Computed values

PBEsol predicts that CsCdHgGaSe4 [C2] (remark: doubtful: the cell and its end members may not have kept one structure) has a formation energy referenced to the I222 phases of CsHg2GaSe4 and CsCd2GaSe4 of 7.740 meV/atom.